Calculated properties

[r2SCAN+rVV10] OH-terminated amorphous SiO2 (4.1 OH nm⁻²), surface O atom (bonded to 2 Si, and to Al of the adsorbate; 1.0 Å below the adsorbate-free surface's top heavy atom) beside reacted AlHMe2 (split into C2H6Al (on O) and H (on Si)), 0.69 nm⁻² coverage (remark: one small patch, and a learned potential made the glass; the surface is metastable, as it has a lower form; other products may be lower): shortest bond length O-Si = 1.68 Å, longest bond length O-Si = 1.70 Å, bond length O-Al (to the adsorbate) = 2.09 Å
[r2SCAN on r2SCAN+rVV10 geometries] bare C54-TiSi2(001), surface Ti atom (bonded to 8 Si, and to N of the adsorbate; 0.2 Å above the adsorbate-free surface's top heavy atom; one of 2 alike) beside intact adsorbed SiH2(NEt2)2, coverage 0.64 per nm² (remark: the thin slab distorts; the surface is metastable, as it has a lower form; partly dissociated, with a bond stretched by over 18%): Bader charge of Ti (ground state) = 1.39 e, Bader charge of Ti (with the core hole, counting its charge) = 0.99 e